Simulation summary

## FeRbS2 (space group C2/c, No. 15)
r²SCAN+rVV10 results
highest phonon frequency: 399 cm-1
highest longitudinal phonon frequency at gamma: 398 cm-1
mean phonon frequency: 185 cm-1
Debye temperature of the mean phonon frequency: 356 K
widest phonon gap: 50 cm-1
zero point energy: 34.5 meV/atom

## BaLa2CrN4 (space group Cmcm)
r2SCAN results
remark: has imaginary modes; may be too low, without LO-TO splitting
highest phonon frequency: 684 cm-1

## MgCN2 (space group I-42d, No. 122)
r2SCAN results
highest phonon frequency: 2250 cm-1
highest longitudinal phonon frequency at gamma: 2250 cm-1
mean phonon frequency: 593 cm-1
Debye temperature of the mean phonon frequency: 1139 K
widest phonon gap: 729 cm-1
zero point energy: 110.4 meV/atom

## ThO2 (space group Fm-3m)
r2SCAN results
highest phonon frequency: 593 cm-1
highest longitudinal phonon frequency at gamma: 576 cm-1
mean phonon frequency: 301 cm-1
Debye temperature of the mean phonon frequency: 578 K
widest phonon gap: 73 cm-1
zero point energy: 56.0 meV/atom
observed: zone-centre LO phonon = 568 cm⁻¹ (fluorite), Debye temperature = 560 K

## CsCl-type GaNi
r2SCAN results
highest phonon frequency: 248 cm-1
mean phonon frequency: 158 cm-1
Debye temperature of the mean phonon frequency: 303 K
widest phonon gap: 0 cm-1
zero point energy: 29.4 meV/atom
isochoric specific heat at 298 K: 0.368 J/(g K)

## Al2PbS4 (space group Cccm, No. 66)
r2SCAN results
highest phonon frequency: 519 cm-1
mean phonon frequency: 239 cm-1
Debye temperature of the mean phonon frequency: 458 K
widest phonon gap: 19 cm-1
zero point energy: 44.4 meV/atom
isochoric specific heat at 298 K: 0.390 J/(g K)

## CdRb2P2O7 (space group P21/c, No. 14)
r2SCAN results
highest phonon frequency: 1212 cm-1
highest longitudinal phonon frequency at gamma: 1212 cm-1
mean phonon frequency: 415 cm-1
Debye temperature of the mean phonon frequency: 797 K
widest phonon gap: 122 cm-1
zero point energy: 77.2 meV/atom

## Ti2Ga2O7 (space group P21/c, No. 14)
r2SCAN results
highest phonon frequency: 1018 cm-1
highest longitudinal phonon frequency at gamma: 1018 cm-1
mean phonon frequency: 392 cm-1
Debye temperature of the mean phonon frequency: 753 K
widest phonon gap: 0 cm-1
zero point energy: 73.0 meV/atom

## ReCrO4 (space group C2/m, No. 12)
r²SCAN+U results
remark: may be too low, without LO-TO splitting
highest phonon frequency: 830 cm-1

## AgRb2AsS4 (space group P-1, No. 2)
r²SCAN+rVV10 results
highest phonon frequency: 434 cm-1
highest longitudinal phonon frequency at gamma: 434 cm-1
mean phonon frequency: 163 cm-1
Debye temperature of the mean phonon frequency: 313 K
widest phonon gap: 97 cm-1
zero point energy: 30.4 meV/atom

## Cr2FeKO8 (space group C2/m, No. 12)
r²SCAN+U results
highest phonon frequency: 1038 cm-1

## GaSe2 (space group P-1, No. 2)
r²SCAN+rVV10 results
highest phonon frequency: 321 cm-1
mean phonon frequency: 153 cm-1
Debye temperature of the mean phonon frequency: 294 K
widest phonon gap: 23 cm-1
zero point energy: 28.5 meV/atom
isochoric specific heat at 298 K: 0.310 J/(g K)

## Sr4Ba3O7 (space group Immm, No. 71)
r2SCAN results
highest phonon frequency: 451 cm-1
highest longitudinal phonon frequency at gamma: 451 cm-1
mean phonon frequency: 190 cm-1
Debye temperature of the mean phonon frequency: 365 K
widest phonon gap: 0 cm-1
zero point energy: 35.4 meV/atom

## K3Ho(PO4)2 (space group P21/m)
r2SCAN results
highest phonon frequency: 1133 cm-1
highest longitudinal phonon frequency at gamma: 1133 cm-1
mean phonon frequency: 409 cm-1
Debye temperature of the mean phonon frequency: 784 K
widest phonon gap: 316 cm-1
zero point energy: 76.0 meV/atom

## IrInBa4O8 (space group Cmmm, No. 65)
r2SCAN results
highest phonon frequency: 715 cm-1
mean phonon frequency: 258 cm-1
Debye temperature of the mean phonon frequency: 494 K
widest phonon gap: 42 cm-1
zero point energy: 47.9 meV/atom
isochoric specific heat at 298 K: 0.303 J/(g K)

## Ir2Ba5O9 (space group P321, No. 150)
r2SCAN results
highest phonon frequency: 634 cm-1
highest longitudinal phonon frequency at gamma: 633 cm-1
mean phonon frequency: 268 cm-1
Debye temperature of the mean phonon frequency: 514 K
widest phonon gap: 22 cm-1
zero point energy: 49.8 meV/atom

## Pb8ZnB6O18 (space group R-3, No. 148)
r2SCAN results
highest phonon frequency: 1309 cm-1
highest longitudinal phonon frequency at gamma: 1309 cm-1
mean phonon frequency: 424 cm-1
Debye temperature of the mean phonon frequency: 813 K
widest phonon gap: 262 cm-1
zero point energy: 78.8 meV/atom

## PtNa2TeO6 (space group P-31c, No. 163)
r2SCAN results
highest phonon frequency: 670 cm-1
highest longitudinal phonon frequency at gamma: 669 cm-1
mean phonon frequency: 369 cm-1
Debye temperature of the mean phonon frequency: 708 K
widest phonon gap: 129 cm-1
zero point energy: 68.6 meV/atom

## Ca2CuO2Cl2 (space group I4/mmm)
r2SCAN results
highest phonon frequency: 669 cm-1
highest longitudinal phonon frequency at gamma: 669 cm-1
mean phonon frequency: 235 cm-1
Debye temperature of the mean phonon frequency: 451 K
widest phonon gap: 17 cm-1
zero point energy: 43.7 meV/atom

## ordered Mg0.2Zn0.8O (space group P3m1, No. 156)
r2SCAN results
highest phonon frequency: 648 cm-1
highest longitudinal phonon frequency at gamma: 648 cm-1
mean phonon frequency: 336 cm-1
Debye temperature of the mean phonon frequency: 644 K
widest phonon gap: 0 cm-1
zero point energy: 62.4 meV/atom

## ordered MgTe0.5S0.5 (space group I-42d, No. 122)
r²SCAN+rVV10 results
highest phonon frequency: 386 cm-1
highest longitudinal phonon frequency at gamma: 386 cm-1
mean phonon frequency: 203 cm-1
Debye temperature of the mean phonon frequency: 389 K
widest phonon gap: 16 cm-1
zero point energy: 37.7 meV/atom

## SmAsO4 (space group I41/amd, No. 141)
r2SCAN results
highest phonon frequency: 931 cm-1
highest longitudinal phonon frequency at gamma: 927 cm-1
mean phonon frequency: 384 cm-1
Debye temperature of the mean phonon frequency: 737 K
widest phonon gap: 265 cm-1
zero point energy: 71.5 meV/atom

## Cu2BiAgF8 (space group I422, No. 97)
r2SCAN results
highest phonon frequency: 550 cm-1
highest longitudinal phonon frequency at gamma: 532 cm-1
mean phonon frequency: 229 cm-1
Debye temperature of the mean phonon frequency: 440 K
widest phonon gap: 31 cm-1
zero point energy: 42.6 meV/atom

## Ti3PtSr4O12 (space group P4/m, No. 83)
r2SCAN results
highest phonon frequency: 826 cm-1
mean phonon frequency: 324 cm-1
Debye temperature of the mean phonon frequency: 622 K
widest phonon gap: 28 cm-1
zero point energy: 60.3 meV/atom
isochoric specific heat at 298 K: 0.451 J/(g K)